| Formula | Space group | Method | Magnetization M [μB/atom] |
|---|---|---|---|
| Ti2Ir6B | Fm-3m | PBE | 0.00 |